Computed values

- Sr$_{3}$Au$_{4}$Al$_{2}$ in C2/m, Ag$_{\mathrm{Au}}$ defect (3-fold site), 1/12 substitution: DFT-HSE06 density of states within about 0.4 eV of the Fermi energy 0.449 states/eV per atom
- Li$_{2}$Ta$_{3}$N$_{5}$ in C2/m, Nb$_{\mathrm{Ta}}$ defect (site 2 of 3), dopant: Nb, 5.56%: DFT-HSE06 density of states within about 0.4 eV of the Fermi energy 0.090 states/eV per atom
- Li$_{2}$OsCl$_{6}$ in R-3, Ta$_{\mathrm{Os}}$ defect, 1/4 substitution: DFT-r2SCAN density of states within about 0.4 eV of the Fermi energy 0.236 states/eV per atom, spin polarization ratio near the Fermi energy -87.92 %, total magnetic moment per cell 5 Bohr magnetons, maximum site-projected spin moment 1.139 Bohr magnetons
- L12 titanium trialuminide, Re$_{\mathrm{Al}}$ defect, 1/24 substitution: DFT-r2SCAN density of states within about 0.4 eV of the Fermi energy 0.456 states/eV per atom
- Pt5AlSn in P4/mmm: WC density of states within about 0.4 eV of the Fermi energy 0.522 states/eV per atom
- Nb4MoS10 in R3m, neutral Nb vacancy (site 4 of 4), 45-atom cell: HSE06+D3(BJ) density of states within about 0.4 eV of the Fermi energy 0.405 states/eV per atom
- VMo$_{3}$Ge$_{5}$Si$_{3}$ in Pm, Al$_{\mathrm{Ge}}$ defect (site 1 of 5), 1/10 substitution: rev-vdW-DF2 density of states within about 0.4 eV of the Fermi energy 0.371 states/eV per atom
- Nb2VRh in P42/mmc, Zr substituting for V, 1 in 8: vdW-DF2 density of states within about 0.4 eV of the Fermi energy 1.053 states/eV per atom